{"compound": "orthorhombic HfAsTe", "space_group": "Immm, no. 71", "method": "DFT-r2SCAN", "mean Bader basin volume (Hf) [Å³]": 14.1, "mean Bader basin volume (As) [Å³]": 23.9, "mean Bader basin volume (Te) [Å³]": 29.5}
{"compound": "monoclinic MnAu2F8", "space_group": "P21/c, no. 14", "method": "r2SCAN+U", "elastic constant (C44) [GPa]": 15.0, "elastic constant (C55) [GPa]": 22.0, "elastic constant (C66) [GPa]": 5.4, "elastic constant (C15) [GPa]": -0.4, "elastic constant (C25) [GPa]": -2.3, "elastic constant (C35) [GPa]": 6.4}